## WMoGeSi3 (space group Amm2)
PBE results
ΔH_f: -0.30 eV atom⁻¹

## In2Al2PAs3 (space group Cm), (010) surface, 10.2 Å film
PBEsol+D3 results
ionisation energy: 5.08 eV

## TaMoO4 (space group Pm), sheet, 1 layer
PBE results
remark: doubtful: it includes the strain energy of another functional's geometry
ΔH_f: -2.10 eV atom⁻¹

## TaNbN2 (space group P31m)
PET-OMAD-S (machine-learned potential) results
ΔH_f: -1.31 eV atom⁻¹

## Na2Mg2SbAs (space group Pmma), Se substituting for Sb, 1 in 4
PBEsol results
unit-cell edge length a: 6.341 Å
lattice constant b: 6.353 Å
unit-cell parameter c: 7.343 Å
⟨d⟩ from the doped site to its 9 NNs: 3.093 Å
ΔV_atom/V_atom: -0.883 %

## CdHgS2(11-20) surface (space group P3m1), thickness t = 8.4 Å
PBE results
average nearest-neighbor distance: 2.509 Å
film thickness measured between the outermost atomic centers: 6.660 Å
shortest interatomic contact: 2.467 Å

## beta-gallium(II) sulfide (space group P6_3/mmc)
PBE+D3(BJ) results
ΔH_f: -0.73 eV atom⁻¹
expt.: formation enthalpy = -50 kcal/mol (298 K)

## rock-salt lead telluride(110) surface (space group Fm-3m), thickness t = 18.6 Å
HSE06@PBE results
ionisation energy: 5.05 eV
expt.: PbTe (Fm-3m): ionisation energy = 4.9 eV (photoemission threshold)

## CuAl2S4 (space group R3m)
PBE+D3(BJ) results
unit-cell edge length a: 3.545 Å
unit-cell parameter c: 35.44 Å
crystallographic density D_x: 3.175 g/cm^3
average nearest-neighbor distance: 2.266 Å
average layer-to-layer distance: 11.81 Å

## cubic double perovskite Sr2ScTaO6
PBEsol results
isotropic shear modulus μ (Hill approximation): 99.37 GPa
VRH-averaged elastic modulus E: 248.7 GPa
elastic stiffness constant C11: 337.3 GPa
elastic stiffness constant C12: 81.16 GPa
elastic stiffness constant C44: 83.79 GPa
frequency of the highest optical mode at Γ in the computed cell: 869.6 cm-1

## HfMoN2 (space group P-6m2), neutral N vacancy (next to 3 Hf and 2 Mo), 32-atom cell
SCAN results
DOS near E_F (about ±0.4 eV): 0.429 states/eV per atom

## MgCd3 (space group Pm-3m)
SevenNet-0 (machine-learned potential) results
ΔH_f: -0.06 eV atom⁻¹
expt.: MgCd3 (P63/mmc): formation enthalpy = -20.8 kJ/mol (298 K)

## CrMnTe2(11-20) surface (space group P-3m1), thickness t = 6.1 Å
PBEsol results
net spin moment: 1.83 μB per atom

## sodium peroxide (space group P-62m), neutral O-site vacancy (site 1 of 2), Na-rich environment, 36 atoms per supercell
PBE results
E_form: -1.00 eV

## GeSi3 (space group C2/m), neutral Si vacancy (next to 2 Ge and 2 Si), 32-atom cell
PBEsol results
average outward relaxation of the first-neighbor shell around the defect: -0.330 Å
maximum atomic displacement in the host lattice: 0.376 Å

## CoCuSi4(11-20) surface (space group R-3m), thickness t = 5.8 Å
PBEsol results
WF: 4.94 eV